Computed values

| crystal | system | functional | remark | result |
|---|---|---|---|---|
| Cu2O(100) with 5.6 bridging OH per nm² (a model of copper's native oxide), carrying the product of Ru(cymene)(chd) → C16H21Ru* + H* (by C-H scission, and then H2O leaves to the gas, taking the surface's OH with it) | reaction Ru(cymene)(C6H7)* + H2 → Ru(C6H7)(H2)* + cymene (with the co-reactant's H-H bond parted), 1.43 nm² cell | rev-vdW-DF2//r²SCAN+rVV10 | not checked against measurements; the precursor's own reaction is doubtful | reaction energy (from the separated reactants to the separated products) 1.62 eV |
| Si0.5Ge0.5(100), with OH on each dimer's Si and H on its Ge, on alternate sides of the row | HfCl4 adsorbed on a full inhibitor layer of (dimethylamino)trimethylsilane (bound by SiMe3(NMe2) + H* → SiC3H9* + C2H7N; 3.3 per nm²), 1.22 nm² cell | transition-state theory on ωB97M-V//r²SCAN+rVV10 | not checked against measurements; one random arrangement of the alloy; with estimated vibrations | log10 of the rate constant of molecular desorption in s⁻¹ (150 °C) 12.9 |
| W(110) (clean surface) | reaction Hf(NMe2)4 → C8H23HfN4* + H* (by C-H scission; Hf(NMe2)4 = tetrakis(dimethylamido)hafnium) at a full inhibitor layer of butanethiol (bound by BuSH → C4H9S* + ½ H2; 6.1 per nm²), less one molecule per cell,, 1.48 nm² supercell, gas pressure 10 Pa | transition-state theory on optB88-vdW//r²SCAN+rVV10 | not checked against measurements; a higher saddle may lie on the way; an unconfirmed saddle; the reference layer relaxed to a lower form; with estimated vibrations | Arrhenius activation energy of the reaction from the adsorbed state (250 °C) 2.70 eV; log10 of the rate constant of the reaction from the adsorbed state in s⁻¹ (250 °C) -17.5; log10 of the reaction probability per collision (250 °C) -29.3 |
| clean TiN(100) surface | reaction [C8H17S]* + Mo(CO)6 → [C8H17S]Mo(CO)5* + CO at a full inhibitor layer of 1-octanethiol (bound by OctSH → C8H17S* + ½ H2; 5.6 per nm²), less one molecule per cell,, 1.78 nm² surface unit cell | r²SCAN+rVV10 | not checked against measurements; from a constrained structure, not a true saddle; the reference layer relaxed to a lower form | transition-state energy (relative to the separated reactants) 2.67 eV |
| amorphous SiO2 with 4.1×10¹⁴ OH/cm² | bis(cyclopentadienyl)nickel adsorbed on a full inhibitor layer of (dimethylamino)trimethylsilane (bound by SiMe3(NMe2) + H* → SiC3H9* + C2H7N; 2.8 per nm²), less one molecule per cell,, 1.45 nm² surface unit cell | transition-state theory on optB88-vdW//r²SCAN+rVV10 | not checked against measurements; one patch of a glass that a learned potential made; the slab has a lower form; with estimated vibrations | Arrhenius activation energy of molecular desorption (250 °C) 0.79 eV; log10 of the rate constant of molecular desorption in s⁻¹ (150 °C) 6.8; log10 of the rate constant of molecular desorption in s⁻¹ (250 °C) 8.6; log10 of the rate constant of molecular desorption in s⁻¹ (350 °C) 9.8 |
| Cu(100) (clean surface) | bis(ethylcyclopentadienyl)ruthenium adsorbed on a full inhibitor layer of aniline (bound by aniline → C6H6N* + ½ H2; 3.9 per nm²), 1.01 nm² supercell, gas pressure 10 Pa | transition-state theory on rev-vdW-DF2//r²SCAN+rVV10 | not checked against measurements; crowded by its periodic images; with estimated vibrations | log10 of the equilibrium fractional coverage by the intact molecule, ignoring reactions (250 °C) -7.7 |
| clean c-TaN(100), distorted | reaction HfCp(NMe2)3 → Hf(C5H5)(NMe2)2* + NMe2* (HfCp(NMe2)3 = (cyclopentadienyl)tris(dimethylamido)hafnium), 1.54 nm² surface unit cell | optB88-vdW//r²SCAN+rVV10 | not checked against measurements; a structure isn't fully relaxed; its electronic state is in doubt; the ideal slab's distortion is peculiar to this cell | reaction energy (from the separated reactants to the adsorbed products) -3.71 eV |
| clean NiAl(110) surface | MoO2Cl2 adsorbed on a full inhibitor layer of aniline (bound by aniline → C6H6N* + ½ H2; 4.3 per nm²), 0.92 nm² supercell, gas pressure 10 Pa | transition-state theory on optB88-vdW//r²SCAN+rVV10 | not checked against measurements; it binds more strongly between the inhibitors; rates may be too high at low temperature; with estimated vibrations | log10 of the equilibrium fractional coverage by the intact molecule, ignoring reactions (400 °C) -9.8 |
| Ir(111) (clean surface) | reaction Ru(tmm)(CO)3 → C7H5O3Ru* + H* (by C-H scission; Ru(tmm)(CO)3 = tricarbonyl(trimethylenemethane)ruthenium) at a full inhibitor layer of aniline (bound by aniline → aniline*; 1.3 per nm²), less one molecule per cell,, 1.59 nm² supercell, gas pressure 10 Pa | transition-state theory on rev-vdW-DF2//r²SCAN+rVV10 | not checked against measurements; with estimated vibrations | Arrhenius activation energy of the reaction from the adsorbed state (250 °C) 0.07 eV; log10 of the rate constant of the reaction from the adsorbed state in s⁻¹ (250 °C) 12.4; log10 of the reverse rate constant in s⁻¹ (250 °C) 9.4; log10 of the reaction probability per collision (250 °C) 0.0 |
| hydroxyl-covered hexagonal La2O3(0001) (OH coverage 10.0 nm⁻²) | reaction [C4H9S]* + MoO2Cl2 → Cl* + [C4H9S]MoO2Cl at a full inhibitor layer of butanethiol (bound by BuSH + OH* → C4H9S* + H2O; 5.8 per nm²), 1.20 nm² surface unit cell | rev-vdW-DF2//r²SCAN+rVV10 | not checked against measurements; from a constrained structure, not a true saddle; the constraint may raise the top; the slab has a lower form; the surface has many forms, and lower ones may exist | transition-state energy (relative to the separated reactants) 1.27 eV; activation barrier (from the adsorbed state) 1.51 eV |
| amorphous Ta2O5 with 4.7×10¹⁴ OH/cm² | reaction MoCl5 → MoCl4* + Cl* at a full inhibitor layer of (dimethylamino)trimethylsilane (bound by SiMe3(NMe2) + H* → SiC3H9* + C2H7N; 3.9 per nm²), less one molecule per cell,, 1.27 nm² supercell, gas pressure 10 Pa | transition-state theory on optB88-vdW//r²SCAN+rVV10 | not checked against measurements; a higher saddle may lie on the way; a product has no bond to the surface, and might desorb; an unconfirmed saddle; one patch of a glass that a learned potential made; the slab has a lower form; with estimated vibrations | log10 of the reverse rate constant in s⁻¹ (400 °C) 3.3 |
| bare NiSi(010), in the setting Pnma, whose b is the shortest axis | reaction Ru(EtCp)2 → Ru(EtCp)* + EtCp* (Ru(EtCp)2 = bis(ethylcyclopentadienyl)ruthenium), 1.13 nm² cell | r²SCAN+rVV10 | this method missed its lab check on barriers; a higher saddle may lie on the way; crowded by its periodic images; the slab has a lower form | transition-state energy (relative to the separated reactants) -1.88 eV |
| (0001)-oriented Ru with a (2×2) superstructure of hcp-bound O (one O per four surface Ru atoms) | reaction [C6H5N]* + Hf(NMe2)4 → NMe2* + [C6H5N]Hf(NMe2)3 (Hf(NMe2)4 = tetrakis(dimethylamido)hafnium) at a full inhibitor layer of aniline (bound by aniline → C6H6N* + ½ H2; 4.0 per nm²), less one molecule per cell,, 1.76 nm² supercell, gas pressure 10 Pa | transition-state theory on optB88-vdW//r²SCAN+rVV10 | not checked against measurements; the top may be a constrained point on the way into the layer; with estimated vibrations | log10 of the rate constant of the reaction from the adsorbed state in s⁻¹ (250 °C) -15.0 |
| amorphous Si3N4 with 4.3×10¹⁴ cm⁻² NH2 and 4.3×10¹⁴ cm⁻² NH | reaction N-H* + Hf(NMe2)4 → N-Hf(NMe2)3* + HNMe2 (Hf(NMe2)4 = tetrakis(dimethylamido)hafnium) at a full inhibitor layer of octylphosphonic acid (bound by OctPO3H2 + NH2* → PC8H18O3* + NH3; 4.3 per nm²), 1.16 nm² surface unit cell | r²SCAN+rVV10 | not checked against measurements; from a constrained structure, not a true saddle; its edge-sharing tetrahedra may be unusually reactive; one patch of a glass that a learned potential made; other bonds change too; the slab has a lower form | transition-state energy (relative to the separated reactants) 11.70 eV; activation barrier (from the adsorbed state) 12.32 eV; shift of the transition-state energy by the inhibitor (inhibited less uninhibited surface, each at its best site) 12.61 eV |
| amorphous Al2O3 with 7.2×10¹⁴ OH/cm² | reaction O-H* + MoCl5 → O-MoCl4* + HCl at a full inhibitor layer of octylphosphonic acid (bound by OctPO3H2 → OctPO3H2*; 4.5 per nm²), 1.11 nm² surface unit cell | optB88-vdW//r²SCAN+rVV10 | not checked against measurements; from a constrained structure, not a true saddle; one patch of a glass that a learned potential made; the reference layer relaxed to a lower form; the slab has a lower form | transition-state energy (relative to the separated reactants) 4.61 eV; activation barrier (from the adsorbed state) 5.34 eV; shift of the transition-state energy by the inhibitor (inhibited less uninhibited surface, each at its best site) 5.84 eV |
| aminated m-HfO2(001) with 3.8 bridging NH2/nm² and 3.8 bridging OH/nm² | MoOCl4 adsorbed, 1.06 nm² supercell, gas pressure 10 Pa | transition-state theory on r²SCAN+rVV10 | not checked against measurements; the slab has a lower form | log10 of the equilibrium fractional coverage by the intact molecule, ignoring reactions (250 °C) -2.2 |